{"formula": "rutile TiO2", "sg": "No. 136", "case": "Co_Ti, charge +1, spin 1, about C1 symmetry, nucleus: Co with 6 O at 1.81 to 1.92 Å, part of the defect, 1.81 Å from the atom with the most spin", "xc": "HSE06", "remark": "transition-metal guests' couplings missed their lab check; this charge is never the stable one; the orbital term is left out, and may be large", "⁵⁹Co principal hyperfine coupling constant (smallest in magnitude) [MHz]": -26.9, "principal component of A(⁵⁹Co) with intermediate magnitude [MHz]": -41.7, "⁵⁹Co A-tensor principal component (largest in magnitude) [MHz]": -124, "core-polarisation part of A_iso(⁵⁹Co) [MHz]": -36.8}